Simulation summary

hybrid DFT (HSE06) run on InCuSrSe3 (010) in P2_1/m, film 10.1 angstroms in thickness finished: CBM depth below vacuum = 3.72 eV
MS-B86bl run on PtMnGe (11-20) in P-6m2, film 10.6 angstroms in thickness finished: electronic density of states near the Fermi level (within about 0.2 eV) = 0.501 states/eV per atom, spin polarisation near the Fermi level = -24.86 %, max. atomic spin moment m_s = 3.946 μ_B
r2SCAN+SOC run on Sc3Pt2Sn3 in P-62m, (10-10) surface, 6.4 Å film finished: vacuum work function = 3.93 eV
hybrid DFT (HSE06) run on TaNbCu3Al3 in P4mm, Li substituting for Cu (next to 2 Al, 6 Cu, 2 Nb and 2 Ta), 1 in 12 finished: ΔE_sub = 0.59 eV
MS1 run on Sc6SbAs3S2 in P-1, neutral nitrogen interstitial, calculated in a cell of 36 atoms finished: electronic density of states near the Fermi level (within about 0.4 eV) = 0.290 states/eV per atom
hybrid DFT (HSE06) run on beta-Sn3N4 in P6_3/m (remark: doubtful) finished: hole effective mass m_h* harmonically averaged over directions = 2.695 m_0
hybrid DFT (HSE06) run on Hf2As (10-10) in P-62m, film 6.2 angstroms in thickness (remark: doubtful: it includes the strain energy of another functional's geometry) finished: surface energy = 1.53 J m-2
SG4 run on InGeTe3 in P-31m, nanosheet, 1-layer finished: IP = 5.15 eV